{"formula": "the reaction Hf(CH3)2Cp2* → Hf(CH3)Cp2* + CH3* on Si-terminated HfSi(210) (axes b < c < a)", "xc": "harmonic transition-state theory on rev-vdW-DF2", "remark": "this method missed its lab check on barriers; the barrier may be too low, as DFT didn't follow the whole path", "200 °C forward rate constant, log10(k/s⁻¹)": 4.3, "300 °C forward rate constant, log10(k/s⁻¹)": 5.6, "400 °C forward rate constant, log10(k/s⁻¹)": 6.5, "300 °C reverse rate constant per site at unit coverages, log10(k/s⁻¹)": 3.0, "log10 of the reactive sticking probability at 300 °C": -1.7}
{"formula": "amorphous Ga-Zn oxide (Ga:Zn = 5:1)", "case": "O atom (bonded to 2 Ga and 1 Zn; 2.58 Å from the defect) at an O vacancy with one H 2.8 Å away (charge -1; as H on metal; the missing O was bonded to 3 Ga; the metals nearest to the vacant site are Ga at 1.5 Å, Ga at 1.6 Å, Ga at 2.3 Å, Ga at 2.9 Å and Ga at 3.1 Å)", "xc": "HSE06 on r²SCAN geometries", "remark": "such values missed their lab check; a learned potential made the glass; metals trap two of the electrons", "¹⁷O QCC (C_Q) [MHz]": 4.97}
{"formula": "MoC", "sg": "P-6m2", "case": "Ge migration by the vacancy mechanism, on C's site, paired with a vacancy of C", "xc": "optB86b-vdW on r²SCAN geometries", "remark": "the same calculation in r2SCAN missed its lab check", "activation energy of diffusion at a fixed vacancy concentration [eV]": 2.50}
{"formula": "EtCpH* on Rh(100)", "case": "EtCpH: 1-ethylcyclopentadiene", "xc": "rev-vdW-DF2", "vibrational zero-point energy change accompanying adsorption [eV]": -0.05, "net adsorbate charge (Bader partitioning of the electron density) [e]": -0.18, "work function shift on adsorption at 1 adsorbate per 1.16 nm² [eV]": -0.81, "largest harmonic frequency of the adsorbed species [cm-1]": 3013}
{"formula": "aluminium nitride (AlN)", "case": "vacancy-Hf pair (V_{N}–Hf_{Al}), μ_tot(q = 0) = 2 μB, μ_tot(q = -1) = 1 μB", "xc": "DFT (r2SCAN)", "remark": "this method missed its lab check", "charge-state transition level (0/-) referenced to the VBM [eV]": 3.75, "charge-state transition level (0/-) under the CBM [eV]": 1.16}
{"formula": "reaction AlCpCl2* → AlCl2* + (Cp)* on Al-terminated Ni2Al3(10-11)", "xc": "RPBE//rev-vdW-DF2", "reaction barrier measured from the adsorbed reactant [eV]": 0.54, "E_TS − E(gas-phase reactant) [eV]": -0.92}
{"formula": "gas-phase dissociative ionization e⁻ + SeCl(NEt2) → Se(NEt2) + Cl⁺ + 2 e⁻", "xc": "r²SCAN-D4//ωB97X-D3(BJ)", "remark": "not checked against measurements", "thermochemical threshold E_th(0 K) [eV]": 15.59}
{"formula": "single Hf atom on freestanding 1H-phase NbS₂ monolayer with two S vacancies on opposite faces at nearest sites", "case": "at the transition state for crossing the sheet", "xc": "rev-vdW-DF2", "E_def(sheet) [eV]": 2.68}